Calculated properties

Calculations on the surface reaction SiI3CH3_ads → SiI2CH3_ads + I_ads on single-crystal Mo(110) with harmonic transition-state theory on RPBE//rev-vdW-DF2 (remark: it probably has a faster way to split; no saddle, as the path falls straight to the products; a reactant or product has no intact minimum; further bonds break past the saddle) yield a base-10 logarithm of the per-site reverse rate constant in s⁻¹ at 300 °C and unit coverages of -1.7.

Calculations on the reaction SiClI3* → SiClI2* + I* on Si-terminated tetragonal MoSi2(112) with harmonic transition-state theory on r2SCAN+rVV10//rev-vdW-DF2 (remark: the same calculation in rev-vdW-DF2 missed its lab check on barriers; the saddle is mainly another motion than the bond's breaking; further bonds break past the saddle) yield a base-10 logarithm of the per-site reverse rate constant in s⁻¹ at 300 °C and unit coverages of 6.5 and a log10 of the reaction probability per incident gas molecule at 300 °C of 0.0.

With harmonic transition-state theory on RPBE//rev-vdW-DF2, we obtain for the reaction Ir(MeCp)(chd)* → Ir(cyclo[C(CH2)CHCHCHCH])(chd)* + H* on Ir(111) (chd: 1,3-cyclohexadiene) a base-10 logarithm of the per-site reverse rate constant in s⁻¹ at 300 °C and unit coverages of -5.4 and a log10 of the reaction probability per incident gas molecule at 300 °C of -14.2.

Calculations on the elementary step SiH3N(C(CH3)(NCH3))(CH3)* → SiH3* + Me-amd* on the (0001) surface of ruthenium (Me-amd: N,N'-dimethylacetamidinate) with harmonic transition-state theory on r2SCAN+rVV10//rev-vdW-DF2 (remark: the same calculation in rev-vdW-DF2 missed its lab check on barriers; it probably has a faster way to split; only an estimate, as no saddle converged; a reactant or product has no intact minimum) yield a base-10 logarithm of the per-site reverse rate constant in s⁻¹ at 300 °C and unit coverages of -0.9.

With harmonic transition-state theory on RPBE//rev-vdW-DF2, we obtain for the reaction TiBr4* + SiH3* → TiBr3* + SiH3Br* on Si-terminated C49-TiSi2(021) (axes a < c < b) (remark: the surface itself rearranges; the barrier may be too low, as DFT didn't follow the whole path; DFT didn't follow the whole path) a base-10 logarithm of the per-site reverse rate constant in s⁻¹ at 300 °C and unit coverages of 9.1.